Zn$_2$Co$_7$Y$_3$ in No. 166 by r²SCAN → V/N 15.2 A^3/atom
Sn$_7$Co$_2$Ca$_6$ in No. 12 by r²SCAN → V/N 26.6 A^3/atom
ZrBeCs$_2$Se$_4$ in No. 70 by r²SCAN+rVV10 → V/N 34.0 A^3/atom
Zn$_6$RhMgSr$_2$ in No. 166 by r²SCAN → V/N 21.6 A^3/atom